Computed values

atomic I adsorbed on Ir(111) precovered with 7.8 Cl per nm², 1.03 nm² cell / rev-vdW-DF2 (remark: this method missed its lab check on clean surfaces; the layer rearranges into a higher form than its reference, and a lower one may exist; the search may have missed a lower arrangement of the layer) / adsorption energy E<sub>ads</sub> (negative = bound) -2.12 eV / adsorption energy difference from the bare surface (positive if weaker) 1.01 eV
MoOCl3 adsorbed on Mo(110) precovered with 14.3 Zn per nm², 1.12 nm² cell / RPBE//rev-vdW-DF2 (remark: the same calculation in rev-vdW-DF2 missed its lab check on clean surfaces) / adsorption energy E<sub>ads</sub> (negative = bound) -0.43 eV
Mo((CH3)3CN)2(N(CH3)2)2 adsorbed on Si-terminated tetragonal MoSi2(112) precovered with 3.6 I per nm², lateral cell area: 1.65 nm² / rev-vdW-DF2 (remark: this method missed its lab check on clean surfaces) / adsorption energy E<sub>ads</sub> (negative = bound) -2.63 eV
ZnEt2 adsorbed on bare tetragonal SrTiO3(001), TiO2-ended, coverage 0.83 per nm², intact / ωB97M-V//r2SCAN+rVV10 (remark: not checked against measurements; the real surface's reconstruction is left out; at best metastable, as a reacted form is lower in r2SCAN+rVV10) / adsorption energy (negative if bound) -1.59 eV
BF<sub>3</sub> on rutile TiO<sub>2</sub>(110) with a chlorinated surface of 2.6 terminal and 2.6 bridging Cl per nm², 0.87 intact molecules per nm² / RPBE-D3//r2SCAN+rVV10 (remark: not checked against measurements; depends on the slab's thickness) / adsorption energy (negative if bound) -0.09 eV
SiH<sub>2</sub>Cl<sub>2</sub>/Si-terminated TaSi<sub>2</sub>(10-12) with an Br precoverage of 7.9 nm⁻², lateral cell area: 1.53 nm² / RPBE//rev-vdW-DF2 (remark: the same calculation in rev-vdW-DF2 missed its lab check on clean surfaces; the surface itself rearranges; an adsorbed state may be short-lived; it may split as it lands; the layer has a lower arrangement that the search missed; may include a further rebuilding of the surface) / adsorption energy E<sub>ads</sub> (negative = bound) 0.15 eV
Ru(acac)3 adsorbed on Al-terminated RuAl(100) precovered with 2.5 CH3 per nm², 1.61 nm² cell, acac: acetylacetonate / r2SCAN+rVV10//rev-vdW-DF2 (remark: the same calculation in rev-vdW-DF2 missed its lab check on clean surfaces) / adsorption energy E<sub>ads</sub> (negative = bound) -3.62 eV / adsorption energy difference from the bare surface (positive if weaker) -0.19 eV
CF adsorbed on bare monoclinic ZrO2(-111), coverage 0.75 per nm², intact / HSE06-D3//r2SCAN+rVV10 (remark: not checked against measurements; at best metastable, as a reacted form is lower in r2SCAN+rVV10; a bond of the surface opens) / adsorption energy (negative if bound) -2.71 eV
InMe3 adsorbed on InP(100)-(2×2), ending in P dimers with one H each, 0.72 intact molecules per nm² / ωB97M-V//r2SCAN+rVV10 (remark: not checked against measurements; at best metastable, as a reacted form is lower in r2SCAN+rVV10) / adsorption energy (negative if bound) -1.03 eV
O3 adsorbed on fluorinated bixbyite Y2O3(111), with 9.3 F per nm², coverage 0.52 per nm², intact / RPBE-D3//r2SCAN+rVV10 (remark: not checked against measurements; the gap nearly closes, so it's sensitive to the cell and method; one of several forms of this termination) / adsorption energy (negative if bound) -0.42 eV
Ni(CH<sub>2</sub>CHCH<sub>2</sub>)<sub>2</sub> on Al/Ni-terminated NiAl(110) with 5.3 preadsorbed C<sub>2</sub>H<sub>5</sub> per nm², lateral cell area: 0.94 nm² / RPBE//rev-vdW-DF2 (remark: the same calculation in rev-vdW-DF2 missed its lab check on clean surfaces; the layer has a lower arrangement that the search missed) / adsorption energy E<sub>ads</sub> (negative = bound) 0.34 eV
Si<sub>2</sub>Cl<sub>6</sub> on I-covered, Si-terminated TiSi<sub>2</sub>(111) (C54 phase, I coverage 5.1 nm⁻²), lateral cell area: 1.36 nm² / optB88-vdW//rev-vdW-DF2 (remark: the same calculation in rev-vdW-DF2 missed its lab check on clean surfaces) / adsorption energy E<sub>ads</sub> (negative = bound) -0.68 eV / adsorption energy difference from the bare surface (positive if weaker) -0.04 eV
AlH(CH3)2 adsorbed on Al/Co-terminated CoAl(110) precovered with 6.6 CO per nm², 0.91 nm² cell / RPBE//rev-vdW-DF2 (remark: the same calculation in rev-vdW-DF2 missed its lab check on clean surfaces) / adsorption energy E<sub>ads</sub> (negative = bound) -0.67 eV
EtSH adsorbed on bare diamond(100), with symmetric dimers (2×1), 0.99 intact molecules per nm² / RPBE-D3//r2SCAN+rVV10 (remark: the same calculation in r2SCAN+rVV10 missed its lab check; at best metastable, as a reacted form is lower in r2SCAN+rVV10) / adsorption energy (negative if bound) -0.43 eV
CO on OH/H-terminated GaAs(110), one OH per top Ga and one H per top As, 0.74 intact molecules per nm² / HSE06-D3//r2SCAN+rVV10 (remark: not checked against measurements; the surface is metastable, as it has a lower form; at best metastable, as a reacted form is lower in r2SCAN+rVV10) / adsorption energy (negative if bound) -0.21 eV
CH<sub>3</sub>CH<sub>2</sub>I adsorbed on Rh(111) precovered with 2.5 Me-amd per nm², 1.57 nm² cell, Me-amd: N,N'-dimethylacetamidinate / rev-vdW-DF2 (remark: this method missed its lab check on clean surfaces) / adsorption energy E<sub>ads</sub> (negative = bound) -1.03 eV
SiF<sub>4</sub>(ads) on clean Ta(110), 0.81 intact molecules per nm² / vdW-DF2 (remark: the same calculation in r2SCAN+rVV10 missed its lab check; at best metastable, as a reacted form is lower in r2SCAN+rVV10) / adsorption energy (negative if bound) -0.36 eV
Ni(dmap)2 adsorbed on Ni/Si-terminated NiSi(111) precovered with 10.4 O per nm², 1.54 nm² cell, dmap: 1-dimethylamino-2-propoxide / RPBE//rev-vdW-DF2 (remark: the same calculation in rev-vdW-DF2 missed its lab check on clean surfaces; the surface itself rearranges; the layer rearranges into a lower form than its reference; an adsorbed state may be short-lived; the layer has a lower arrangement that the search missed; may include a further rebuilding of the surface) / adsorption energy E<sub>ads</sub> (negative = bound) -1.33 eV
H2 adsorbed on bare Ni(111), coverage 1.20 per nm², intact / r2SCAN+rVV10 (remark: this method missed its lab check; partly dissociated, with a bond stretched by over 18%; at best metastable, as a reacted form is lower in r2SCAN+rVV10) / adsorption energy (negative if bound) -0.34 eV
PF<sub>3</sub>-precovered (1.7 nm⁻²), Si-terminated NiSi<sub>2</sub>(111) with adsorbed Si<sub>2</sub>H<sub>6</sub>, lateral cell area: 1.15 nm² / optB88-vdW//rev-vdW-DF2 (remark: the same calculation in rev-vdW-DF2 missed its lab check on clean surfaces) / adsorption energy E<sub>ads</sub> (negative = bound) -0.53 eV / adsorption energy difference from the bare surface (positive if weaker) -0.10 eV
AlH(CH<sub>3</sub>)<sub>2</sub> on Al/Rh-terminated RhAl(110) with 7.9 preadsorbed CH<sub>3</sub> per nm², lateral cell area: 1.01 nm² / r2SCAN+rVV10//rev-vdW-DF2 (remark: the same calculation in rev-vdW-DF2 missed its lab check on clean surfaces) / adsorption energy E<sub>ads</sub> (negative = bound) -0.61 eV
aniline adsorbed on fluorinated hexagonal La2O3(0001), with 15.0 F per nm², 0.83 intact molecules per nm² / RPBE-D3//r2SCAN+rVV10 (remark: not checked against measurements; one of several forms of this termination; the surface is metastable, as it has a lower form) / adsorption energy (negative if bound) -1.02 eV
CH<sub>3</sub>OH adsorbed on the Al/Cu-terminated (101) surface of θ-CuAl<sub>2</sub> / optB88-vdW//rev-vdW-DF2 (remark: the same calculation in rev-vdW-DF2 missed its lab check) / adsorption energy E<sub>ads</sub> (negative = bound) -0.74 eV / ΔE<sub>form</sub> with CH<sub>4</sub>, H<sub>2</sub>O and H<sub>2</sub> gases as the energy reference 0.41 eV
HfCp(NMe2)3 adsorbed on θ-TaN(0001), with a full layer of NH in the places of the next N, 1.12 intact molecules per nm² / vdW-DF2 (remark: not checked against measurements; an idealized termination) / adsorption energy (negative if bound) -0.83 eV
CH3OH adsorbed on Ru(0001) precovered with 3.1 Me-amd per nm², 1.59 nm² cell, Me-amd: N,N'-dimethylacetamidinate / RPBE//rev-vdW-DF2 (remark: the same calculation in rev-vdW-DF2 missed its lab check on clean surfaces) / adsorption energy E<sub>ads</sub> (negative = bound) 0.12 eV
O<sub>3</sub> on α-cristobalite SiO<sub>2</sub> (101) with 4.9 OCH<sub>3</sub> per square nanometre, 0.61 intact molecules per nm² / RPBE-D3//r2SCAN+rVV10 (remark: not checked against measurements; at best metastable, as a reacted form is lower in r2SCAN+rVV10) / adsorption energy (negative if bound) -0.06 eV
Al(N(CH3)2)3 adsorbed on Al/Sc-terminated Al3Sc(111) precovered with 2.0 Me-amd per nm², 2.03 nm² cell, Me-amd: N,N'-dimethylacetamidinate / rev-vdW-DF2 (remark: this method missed its lab check on clean surfaces) / adsorption energy E<sub>ads</sub> (negative = bound) -1.56 eV / adsorption energy difference from the bare surface (positive if weaker) 0.47 eV
ZrCp(NMe2)3 adsorbed on hydroxylated bixbyite In2O3(111), with 3.4 bridging OH per nm², 0.56 intact molecules per nm² / ωB97M-V//r2SCAN+rVV10 (remark: not checked against measurements; a bond of the surface opens) / adsorption energy (negative if bound) -1.88 eV
SiHCl3 adsorbed on Si-terminated CoSi2(111) precovered with 6.3 CH2CHCH2 per nm², 1.12 nm² cell / rev-vdW-DF2 (remark: this method missed its lab check on clean surfaces; the surface itself rearranges; the search may have missed a lower arrangement of the layer) / adsorption energy E<sub>ads</sub> (negative = bound) -0.43 eV / adsorption energy difference from the bare surface (positive if weaker) -0.04 eV
hydroxylated α-Al<sub>2</sub>O<sub>3</sub>(1-102) with 4.1 terminal OH and 4.1 bridging OH per nm², with NH<sub>2</sub> adsorbed, 0.82 intact molecules per nm² / r2SCAN+rVV10 (remark: not checked against measurements) / adsorption energy (negative if bound) -1.78 eV
MoCl<sub>5</sub>(ads) on clean Al(111), 0.91 intact molecules per nm² / r2SCAN+rVV10 (remark: this method missed its lab check) / adsorption energy (negative if bound) -3.80 eV
clean monoclinic HfO<sub>2</sub>(001) substrate after C<sub>2</sub>H<sub>4</sub> adsorption, 0.95 intact molecules per nm² / HSE06-D3//r2SCAN+rVV10 (remark: the surface is metastable, as it has a lower form; a bond of the surface opens) / adsorption energy (negative if bound) -1.42 eV